| Crystal | Symmetry | Method | Bulk modulus [GPa] |
|---|---|---|---|
| Ir2RhAl3 | No. 164 | GGA-PBE | 218 |
| In2CTe | R3m | PET-MAD-S 1.6 (machine-learned potential) | 56 |
| InGaPAs | No. 25 | PET-MAD-S 1.6+D3(BJ) (machine-learned potential) | 67 |
| RhCo | No. 187 | SevenNet-l3i5 (machine-learned potential) | 184 |